a shorted capacitor of tetragonal (P4mm) BaTiO3 (001) between Cr(001) electrodes, 17 cation planes thick, ending in BaO, bcc Cr strained to fit the film, abrupt single-domain model, polarity named as it started | PBEsol on r²SCAN+rVV10 geometries (remark: the same calculation in HSE06 missed its lab check; the film lost most of its polarization as it relaxed; carriers spilled into the film in r2SCAN+rVV10, so barriers and fields reflect a pinned band edge, not the interface; rough, as the potential in the film isn't linear) | electron Schottky barrier height with polarization pointing away from the interface -0.48 eV | n-type SBH (polarization into the interface) -0.49 eV | hole Schottky barrier height with polarization pointing away from the interface 2.23 eV | hole barrier height for polarization directed toward the interface 2.24 eV
gas-phase reaction SiH3(StBu) → SiH3 + StBu | ωB97M-V//PBE0-D3(BJ) (remark: not checked against measurements) | bond dissociation enthalpy, ΔH_298 357.7 kJ mol⁻¹ | reaction Gibbs free energy at 298 K and 1 bar 310 kJ mol⁻¹ | reaction Gibbs free energy at 500 K and 1 bar 277 kJ mol⁻¹ | reaction Gibbs free energy at 700 K and 1 bar 244 kJ mol⁻¹
gas-phase reaction Bi(NMe2)2 → Bi(NMe2) + NMe2 | ωB97M(2)//PBE0-D3(BJ) (remark: not checked against measurements; a ground state's spin is unsure) | bond dissociation enthalpy, ΔH_298 142.1 kJ mol⁻¹
bond scission in adsorbed C2H2 to give 2 CH* on Ni(111) | rev-vdW-DF2 | C···C distance in the TS, breaking bond 1.90 angstrom | imaginary frequency of the transition state (magnitude, rigid slab) 460 1/cm | transition-state net Bader charge of the adsorbate -0.70 e | change in forward activation energy on including zero-point energy -0.06 eV
wurtzite-type Zn0.67Mg0.33O containing Ge at 2.08% of cation sites and charge-balancing cation vacancies at 2.08% of cation sites, stress-free, one quasi-random Zn30Mg16GeO48 cell, uniform polarization reversal through the layered hexagonal structure | DFT (LDA) (remark: not checked against measurements) | polarization reversal barrier 40.3 meV per formula unit | energy difference between the reversed and initial states at fixed dopant positions 4.5 meV per formula unit | spontaneous polarisation along c, taken as half the switched charge 82.8 μC cm⁻²
clean (001)-oriented C54 TiSi2 surface, N atom (in N2; bonded to N) of reacted N2O (split into N2 (on Ti) and O (on Si and Ti)), coverage 0.64 per nm² | PBEsol ΔSCF on r²SCAN+rVV10 geometries (remark: its lab check passed, but had no case like this; the thin slab distorts; the surface is metastable, as it has a lower form; other products may be lower) | N 1s BE (vs. EF, one-point calibration to experiment) 398.85 eV
β-silicon nitride (P63/m, no. 176), N antisite on the Si site (NSi), charge -2, spin 1/2, about C1 symmetry, nucleus: Si with 4 N at 1.71 to 1.74 Å, 2.52 Å from the atom with the most spin | PBEsol on HSE06 geometries (remark: the isotropic part lacks core polarization) | ²⁹Si Fermi contact term -49.7 MHz | axial spin-dipolar term b of the ²⁹Si A-tensor (A∥ = a_iso + 2b) -3.32 MHz
amorphous mixed oxide of indium, gallium and zinc in the atomic proportions 5:1:3, Zn atom (neighbours O at 1.91, 1.97, 2.01 and 2.07 Å; nearest metal Zn at 3.07 Å), defect-free, quenched sample 4 | HSE06 ΔSCF on r²SCAN geometries (remark: not checked against measurements; a learned potential made the glass) | Zn 2p core-level binding energy shift relative to the Zn average in the defect-free film -0.25 eV
SbO + O⁺ dissociation channel of isolated SbO2⁺ | ωB97M-V//ωB97X-D3(BJ) (remark: not checked against measurements; a ground state's spin is unsure) | dissociation energy at 0 K 6.77 eV
gaseous Mo(NH2), name: amidomolybdenum | B2GP-PLYP-D3(BJ)//ωB97X-D3(BJ) (remark: not checked against measurements; a structure keeps a stray imaginary mode) | vertical IP 6.87 eV | IE_ad 6.73 eV | EA_v 0.46 eV | adiabatic electron affinity (AEA) 0.51 eV
gas-phase silyl-transfer TS leading from the reactants AlH(CH3)2 and SiH2Cl2 to the products Al(SiHCl2)(CH3)2 and H2, singlet path | ωB97X-D3(BJ) | breaking Al–H bond length 1.72 angstrom | Mayer bond order of the breaking Al–H bond 0.54 | breaking H–Si bond length 1.85 angstrom | Mayer bond order of the breaking H–Si bond 0.35 | length of the developing aluminum–silicon bond 2.63 angstrom | forming-bond Al-Si Mayer BO 0.45
Au2LaSi2 (I4/mmm, no. 139), r2SCAN structure | DFT-PBEsol | ρλ along the a axis at constant λ 17.8 ×10⁻¹⁶ Ω m² | (ρ₀λ)_c, constant mean free path 15.6 ×10⁻¹⁶ Ω m² | ρ·λ (constant-MFP model, with ρ taken as 3/Tr σ) 17.0 ×10⁻¹⁶ Ω m²
substitutional Hf at a site 4.6 Å below the Nb(110) surface | rev-vdW-DF2 | z(Hf) − z(top atoms of clean surface) -4.54 angstrom | deviation of the hafnium atom from the regular lattice position 0.04 angstrom | shortest Hf–Nb distance 2.90 angstrom | QTAIM charge of Hf 0.63 e | maximum host-atom displacement 0.09 angstrom
gas-phase dissociative ionization e⁻ + BCpCl2 → BCpCl + Cl⁺ + 2 e⁻ | PBE0-D3(BJ)//ωB97X-D3(BJ) (remark: not checked against measurements) | thermochemical reaction threshold ΔE(0 K) 17.76 eV
F_O in amorphous In-Ga-Zn-O (In:Ga:Zn = 4:2:3), at an O site originally bonded to Ga at 1.85 Å, In at 2.09 Å, In at 2.14 Å | DD-PBE0 (remark: a learned potential made the glass; not checked against measurements; one site in one model) | Ec − ε(+1/-1) -0.31 eV
AlN (aluminum nitride), interstitial H next to a substitutional Ga impurity at the Al site (H_i–Ga_Al), charge -1 | DFT-r2SCAN (remark: such values missed their lab check, which had only other elements) | initial-state EB(defective) − EB(pristine) for Al 2p, averaged over 2 atoms 2.1 Å from the defect center -0.62 eV | initial-state EB(defective) − EB(pristine) for Al 2p, averaged over 2 atoms 2.6 Å from the defect center -0.44 eV | initial-state Al 2p core-level binding energy shift relative to the pristine crystal for an atom 3.0 Å from the defect center -0.58 eV | initial-state Al 2p core-level binding energy shift relative to the pristine crystal for an atom 3.1 Å from the defect center -0.62 eV | initial-state Al 2p core-level binding energy shift relative to the pristine crystal for an atom 3.8 Å from the defect center -0.32 eV
the reaction Al(CH3)2* + IrCl(CO)3* → Al(CH3)2Cl* + Ir(CO)3* on Al/Ir-terminated IrAl(110) | harmonic transition-state theory on optB88-vdW//rev-vdW-DF2 (remark: the same calculation in rev-vdW-DF2 missed its lab check on barriers) | log10(kf/s⁻¹) at 200 °C, per site at unit coverages 11.6 | log10(kf/s⁻¹) at 300 °C, per site at unit coverages 11.9 | log10(kf/s⁻¹) at 400 °C, per site at unit coverages 12.1 | lg(k_rev/s⁻¹) at 300 °C, site-normalised, unit coverages 3.3
Sr2PbGe2 (Cmmm), r2SCAN structure, axes a < c < b | HSE06 + Boltzmann transport with a constant mean free path (remark: the same calculation in r2SCAN missed its lab check) | single-band carrier concentration at 295 K from the absolute value of the mean RH 1.84 ×10²² cm⁻³ | Hall mobility at 295 K normalized to a 1 nm mean free path 1.44 cm2/V·s
gas-phase reaction Zr(OMe)3(OiPr) → Zr(OMe)2(OiPr) + OMe | a collision-limit estimate on r²SCAN-D4//PBE0-D3(BJ) (remark: not checked against measurements) | log10 of an upper bound on the high-pressure rate constant in s⁻¹ at 200 °C -29.3 | log10 of an upper bound on the high-pressure rate constant in s⁻¹ at 300 °C -20.7 | log10 of an upper bound on the high-pressure rate constant in s⁻¹ at 400 °C -14.6
NiAl (nickel monoaluminide) (Pm-3m, no. 221), substrate-free layer, 3.04 nm thick, parallel to the (110) plane, 15 atomic layers, with 8.6 F atoms/nm² adsorbed in an ordered layer on the top face | PBEsol on rescaled r²SCAN geometries | density of states at the Fermi energy per conductor atom 0.422 states/(eV atom)
Rh(C2H5)(CO)2(a) → Rh(C2H4)(CO)2(a) + H(a) on the Rh(111) facet | r²SCAN+rVV10//rev-vdW-DF2 (remark: this method puts whole depositions too far uphill; the slab's lower magnetic state isn't used) | ΔE of reaction with adsorbates at infinite separation -0.45 eV
one F atom replacing one O atom in amorphous In-Ga oxide (In:Ga atomic ratio 2:1), at an O site originally bonded to Ga at 1.84 Å, In at 2.11 Å, In at 2.20 Å | DD-PBE0 (remark: a learned potential made the glass; not checked against measurements; one site in one model) | Ec − ε(+1/-1) -0.64 eV
gas-phase dissociation AsH2(SMe)⁻ → AsH2 + SMe⁻ | ωB97M-V//ωB97X-D3(BJ) (remark: not checked against measurements) | dissociation energy at 0 K 0.69 eV
amorphous In-Ga-O with In:Ga = 1:5, O atom (bonded to 2 Ga; to 3 Ga without the defect; 2.00 Å from the defect) at an O vacancy holding one H (charge -1; as H on metal; the missing O was bonded to 3 Ga; nearest metals Ga at 2.1 Å, Ga at 2.2 Å, Ga at 2.3 Å, Ga at 3.1 Å and Ga at 3.7 Å) | HSE06 on r²SCAN geometries (remark: such values missed their lab check; a learned potential made the glass; metals trap two of the electrons, and in HSE06 such forms are almost never as stable as charge +1; includes a lasting rearrangement of the glass) | electric quadrupole coupling constant C_Q of the O-17 nucleus -6.29 MHz
[TiCl6]2- (solvent: water), octahedral, singlet | ωB97M-V/SMD//B3LYP-D4 with no outer waters | Ti partial atomic charge (IAO) 1.00 e | mean partial charge per chlorine ligand in the intrinsic atomic orbital basis -0.50 e
O vacancy near the SiO2/Si(001) interface (model 2), 0.3 Å into the amorphous SiO2 from interface 1, total charge 0, reaction: Si-Si + H2O → Si-OH + H-Si | HISS (remark: one path at one site in one model; the bonds that change differ from those named; not checked against measurements) | forward energy barrier 0.24 eV | reverse energy barrier 2.18 eV | reaction energy -1.93 eV
[Fe(CN)2(H2O)4]⁺ in aqueous solution, octahedral, sextet, ligand bound by 2 C; ligand, in any protonation state: cyanide | B3LYP-D4/C-PCM with no outer waters | bond length r(O-H) at the H bearing the most positive charge 0.973 angstrom | ZPVE 298.4 kJ mol⁻¹ | CN of Fe 6
Si(100) 2×1 with both atoms of every dimer bearing one Cl, etch step (*Si)GeCl3 + HCl(g) → *SiH + GeCl4(g) (HCl breaking the last Ge-Si back bond; once the site has reacted with 2 Cl2; Ge in place of the reacting Si atom), 1.18 nm² cell | rev-vdW-DF2//r²SCAN+rVV10 (remark: not checked against measurements; includes the strain of a crowded layer) | E_ads before reaction (negative = bound) -0.22 eV | overall reaction energy, separated reactants to separated products -2.02 eV | energy of the adsorbed products relative to the separated reactants, before desorption -2.29 eV | desorption energy of the product molecule 0.27 eV
AlSb (aluminum antimonide), substitutional C impurity at the Sb site (CSb), charge -1, no free-carrier scattering, 1e20 defects/cm³ | r²SCAN + T-matrix and Boltzmann transport (remark: this method missed its lab check on dopants that give free carriers; the defect's scattering is probably a little low) | lattice thermal conductivity (T = 300 K, boundary mean free path Λb = 20 nm) 3.78 W/m·K | lattice thermal conductivity (T = 300 K, boundary mean free path Λb = 100 nm) 7.45 W/m·K | lattice thermal conductivity (T = 300 K, boundary mean free path Λb = 1000 nm) 14.6 W/m·K
gaseous InHI2, name: hydridodiiodoindium | ωB97M-V//ωB97X-D3(BJ) (remark: not checked against measurements; probably a little low, as the bonds to iodine come out too short) | EA_v 0.63 eV | vertical photodetachment energy of the anion 2.68 eV
single Zn atom on freestanding monolayer h-BN with one N vacancy | HSE06+rVV10 on r²SCAN+rVV10 geometries (remark: the same calculation in r2SCAN+rVV10 missed its lab check) | binding energy at the global-minimum site with respect to the free atom, positive if bound 0.49 eV | ETS (through-sheet penetration, free atom = 0) 3.24 eV | ΔE at the most stable site, relative to an adatom on the defect-free sheet -0.35 eV | energy at the through-sheet saddle point with respect to an adatom on the defect-free sheet 3.38 eV
otherwise H-covered diamond(111), reaction CH3* → CH2* + H* (decomposition of an adsorbed fragment; the group's H moves to a surface C atom that is two bonds from its site) at two neighbouring top atoms (C-CH3 and bare C), 0.88 nm² cell | r²SCAN+rVV10 | final-state H–C bond length (new bond) 1.11 angstrom